Calculated properties

GGA-PBEsol predicts that Cu2Al3 (P-3m1) (+1.2% shear strain between [11-20] and [0001]) has a frequency of the lowest Γ-point optical mode (negative values denote imaginary frequencies) of 126.0 cm-1.

PET-MAD-S 1.6 (machine-learned potential) predicts that tetragonal Sr4SnP (P4/mmm) has a frequency of the lowest Γ-point optical mode (negative values denote imaginary frequencies) of 38.52 cm-1.

GGA-PBEsol gives rhombohedral Cu4LiI5 (R-3m) a volume per atom of 22.6 Å^3/atom.

SCAN predicts that SrMg2InZn (I4mm) has a volume per atom of 25.6 Å^3/atom.